DFT results

DFT-r2SCAN run on Zr in the fcc-Cu Σ9(111)/(1̄1̄5)[11̄0] asymmetric tilt GB, solute at the Cu site with the most free volume, 1 atom per 1.00 nm² (remark: this method missed its lab check) finished: energy change on moving the solute from a substitutional site in bulk Cu to the segregation site = -0.81 eV